Calculated properties

the surface reaction MoOF4_ads → MoF4_ads + O_ads on Mo(110) with 10.7 × 10¹⁴ cm⁻² of preadsorbed O (1.12 nm² cell) was studied in rev-vdW-DF2 (remark: the layer has a lower arrangement that the search missed; the layer rearranges into a higher form than its reference, and a lower one may exist), where its Mo-O distance in the transition state (breaking bond) equals 2.48 Å, its magnitude of the transition state's imaginary frequency (rigid slab) equals 56 cm-1, its net Bader charge on the adsorbate in the transition state equals -1.56 e and its zero-point correction to the forward barrier equals -0.03 eV.

Within rev-vdW-DF2, the reaction MoOCl4* → MoCl4* + O* on Si-terminated Mo3Si(110) precovered with 3.0 N(CH3)2 per nm² (1.35 nm² cell) (remark: the barrier may be too high, as the path starts above the reactants' lowest state; the saddle has no imaginary mode on a rigid slab; the layer rearranges into a higher form than its reference, and a lower one may exist) is found to have a Mo-O distance in the transition state (breaking bond) of 3.15 Å, a net Bader charge on the adsorbate in the transition state of -2.28 e and a zero-point correction to the forward barrier of -0.02 eV.